Computed values

Y2IrAuC (P4/mmm, tetragonal), Ni substitutional on Au (Ni_Au), 12.5% Ni substitution by DFT (r2SCAN) => density of states N(E) averaged over approximately E_F ± 0.4 eV 0.352 states/eV per atom